First-principles data

LiZnP(331) (F4̄3m) | r²SCAN+rVV10 | surface energy σ: 0.82 J m⁻²
Cu₅FeO₈ (F4̄3m) | r²SCAN+U+rVV10 | V/N: 10.0 A^3/atom
MgMn₂S₄(110) (I4₁/amd) | r2SCAN (remark: may be polar) | surface energy σ: 0.60 J m⁻²
Mn3Pd5Sn2 (R-3m), (10-11) surface | r2SCAN | surface energy σ: 1.37 J m⁻²
Li₂SnS₃ (C2/c) | r²SCAN+rVV10 | density: 3.53 g/cm3 | decomposition energy (negative if stable): -23 meV atom⁻¹ | E_coh per atom: 3.72 eV/atom [expt.: density 3.507 g/cm³ (monoclinic, X-ray density)]
Ca4P2O (I4/mmm) | r²SCAN+rVV10 | elastic shear modulus: 50 GPa | Young's modulus: 120 GPa
SiTeS(001) (C2/m) | r²SCAN+rVV10 | ionisation energy: 5.80 eV
perovskite TlCrO₃ | r2SCAN | net moment per magnetic atom from an unconstrained noncollinear calculation: 0.00 μB
Hf6Zn7 (R-3m), (10-14) surface | r2SCAN | work function Φ: 3.88 eV
Sc₄SiN₃ (C2/m) | HSE06 | formation energy from the elements: -1.66 eV/atom
SiPN₃ (Pmn2₁) | r²SCAN+rVV10 | elastic shear modulus: 116 GPa | Young's modulus: 276 GPa
CuV₅O₁₂ (C2) | r²SCAN+U | incompressibility: 72 GPa